the reaction Zn(C2H5)* → Zn* + C2H5* on Mo(110) by harmonic transition-state theory on r2SCAN+rVV10//rev-vdW-DF2 (remark: the same calculation in rev-vdW-DF2 missed its lab check on barriers) -> log10 of the rate constant of the forward reaction in s⁻¹ at 200 °C 10.8, log10 of the rate constant of the forward reaction in s⁻¹ at 300 °C 11.0, log10 of the rate constant of the forward reaction in s⁻¹ at 400 °C 11.1, log10 of the backward rate constant in site⁻¹ s⁻¹ at 300 °C and unit coverages 4.9
monoclinic (P21/c) Hf0.5Zr0.5O2, clamped to the polar phase's (111) plane at +2% biaxial strain, in its own lowest orientation, one quasi-random Hf16Zr16O64 cell by GGA-PBEsol (remark: not checked against measurements) -> short lattice constant of the pseudocubic cell 4.942 angstrom, pseudocubic lattice parameter b_pc, with a_pc ≤ b_pc ≤ c_pc 5.105 angstrom, largest pseudocubic lattice parameter 5.319 angstrom
(110) SrTiO₃/LaAlO₃ perovskite SL, 3 and 1 cation planes in turn, stress-free by GGA-PBEsol (remark: not checked against measurements) -> energy with respect to 0.75 SrTiO₃ + 0.25 LaAlO₃ in their perovskite phases 30.6 meV per formula unit
rutile polymorph of TiO₂, (111) film strained 25% of the way to the lattice of SnO2, space group C2/c, the ideal rutile cell's axes a ≤ b, single domain at 0 K and fixed strain by DFT-LDA (remark: the same calculation in r2SCAN+rVV10 missed its lab check; its symmetry isn't settled; undoped rutile TiO2 comes out much too soft) -> lowest eigenvalue of ε(0) 258, intermediate principal static relative permittivity 304, highest principal value of the static permittivity tensor 1340
amorphous InGaZnO₄ with a surface OH concentration of 6.9 per nm², reaction O-TiCl3* + H2O → O-TiCl2(OH)* + HCl (co-reactant's ligand exchange; following O-H* + TiCl4 → O-TiCl3* + HCl; the grafted Ti is bonded to one O and one OH of the surface), 1.16 nm² cell by transition-state theory on HSE06-D3(BJ)//r2SCAN+rVV10 (remark: r2SCAN+rVV10 missed its lab check on barriers; one patch of a glass that a learned potential made; the products lie above the transition state) -> lg(r/s⁻¹) per free surface site, gas → TS, 1 Torr, 100 °C 2.3, lg(r/s⁻¹) per free surface site, gas → TS, 1 Torr, 200 °C 2.2, lg(r/s⁻¹) per free surface site, gas → TS, 1 Torr, 300 °C 2.1, lg(r/s⁻¹) per free surface site, gas → TS, 1 Torr, 400 °C 2.1, log k (base 10, s⁻¹) referenced to the adsorbed state, T = 100 °C 4.7, log k (base 10, s⁻¹) referenced to the adsorbed state, T = 200 °C 6.4
monoclinic zirconia (P2₁/c), nitrogen–vacancy pair moving on the oxygen sublattice, path: the lowest for long-range travel along one line, charge -1 by r²SCAN (remark: not checked against measurements) -> migration barrier 2.71 eV
gas-phase reaction SiH3CH3 → SiH2CH3 + H by r2SCAN-D4//PBE0-D3(BJ) (remark: not checked against measurements) -> molar reaction enthalpy at 298 K 369.2 kJ mol⁻¹
aqueous conversion of [Ga(SO3)(H2O)5]⁺ (octahedral, singlet, ligand bound by 1 O) to [Ga(SO3)(H2O)4]⁺ (octahedral, singlet, ligand bound by 2 O), balanced by liquid water; ligand, in any protonation state: sulfite by r2SCAN-D4/SMD//B3LYP-D4 with no outer waters (remark: not checked against measurements) -> standard Gibbs energy change (ΔG°, 25 °C) 12.7 kJ mol⁻¹
Pca2₁ Hf₀.₅Zr₀.₅O₂ with 6.25% Ga on cation sites, compensated by vacancies on 1.56% of O sites, (001) film at -1% biaxial strain, one quasi-random Hf15Zr15Ga2O63 cell, uniform polarization reversal through the tetragonal structure by HSE06 on r2SCAN+rVV10 geometries -> calculated bandgap (at the transition state) 5.21 eV
ethylenediamine-promoted hydrolytic cleavage of the Si–N bond of Si(NHSiH₃)₂F-NHSiH₃ (a cluster representing silicon nitride) in water, 3 further explicit waters, etchant at 1 mol/L, associative path by PBE0-D3(BJ)/SMD//B3LYP-D4 (remark: this method missed its lab check; ωB97M-V's Si-N barriers are far below those from measured etch rates) -> ΔG‡(25 °C, largest rise from reactants or any earlier minimum) 48.6 kJ mol⁻¹, log10(k_Eyring/s⁻¹) per bond at 25 °C with 1 mol/L etchant 4.3
bare Ru(0001), reaction H2 → H* + H*, 1.01 nm² cell by rev-vdW-DF2//r2SCAN+rVV10 (remark: not checked against measurements) -> reaction energy from the separated reactants to the adsorbed products -1.17 eV
transition state of the gas-phase protolysis Ru(CH3)Cp(CO)2 + HCl → RuCpCl(CO)2 + CH4, singlet path, step 1 of 2 by ωB97X-D3(BJ) -> separation of the hydrogen and carbon atoms between which the reaction forms a bond 1.35 angstrom, Mayer bond index of the H-C bond that the reaction creates 0.41
diamond cubic silicon, complex of substitutional aluminum and substitutional boron, charge -1, spin 1/2, about C3v symmetry, nucleus: Si with 4 Si at 2.36 to 2.37 Å, 5.75 Å from the atom with the most spin, mean of 3 alike by r2SCAN on HSE06 geometries (remark: probably depends on the cell's size; the isotropic part lacks core polarization) -> isotropic ²⁹Si hyperfine parameter A_iso -3.77 MHz, silicon-29 dipolar hyperfine coupling constant (A∥ − A_iso)/2 -1.45 MHz
nickel monoaluminide (Pm-3m), free-standing 0.74 nm thick (111) film, 9 atomic layers, both faces Al-terminated, with 7.1 O atoms/nm² adsorbed in an ordered layer on the top face, 300 K, current along [10-1] by PBEsol on rescaled r2SCAN geometries (remark: not checked against measurements) -> ballistic conductance divided by width (G_b/W) 4.58 G₀/nm, area-normalized ballistic conductance 0.477 ×10¹⁵ S/m², ballistic G/A as a fraction of the bulk value 0.462, σ/σ_bulk in the constant relaxation time approximation with τ = τ_bulk 0.356, ballistic conductance normalized to the clean-film value in the same crystallographic direction 0.472
sulfur incorporated at one Si lattice site 4.5 Å beneath the CoSi₂(111) surface (Si-terminated) by rev-vdW-DF2 -> height h of S above the top atoms of the bare surface -4.56 angstrom, S displacement from the ideal lattice site 0.02 angstrom, shortest S–Co distance 2.23 angstrom, net charge on sulfur (Bader partitioning) -0.57 e, maximum atomic displacement d_max in the host 0.10 angstrom
OH-terminated amorphous HfO₂ (6.7 OH nm⁻²), reaction [C2H5O]* + Hf(OtBu)4 → OtBu* + [C2H5O]Hf(OtBu)3 (Hf(OtBu)4 = tetrakis(tert-butoxo)hafnium) at a full inhibitor layer of ethanol (bound by EtOH + OH* → C2H5O* + H2O; 5.9 per nm²), 1.19 nm² cell by rev-vdW-DF2//r2SCAN+rVV10 (remark: not checked against measurements; one patch of a glass that a learned potential made; the separated products may be too high) -> E(separated products) − E(separated reactants) 0.59 eV